According to DFT (r2SCAN), lithium substituting for cadmium (Li_Cd) in cadmium mercury telluride CdHgTe2 in P-4m2 (1 in 8) (remark: doubtful) has a substitution energy E_sub of -0.27 eV.